α-quartz silicon dioxide in P3221, trigonal, arsenic-for-silicon substitution adjacent to an interstitial fluorine atom, net charge 0 e
functional: DFT (r2SCAN)
remark: such values missed their lab check
Si 2p E_B(defective) − E_B(pristine) in the initial-state picture for an atom 4.0 Å from the defect centre: 0.04 eV
O 1s E_B(defective) − E_B(pristine) in the initial-state picture for an atom 5.3 Å from the defect centre: -0.30 eV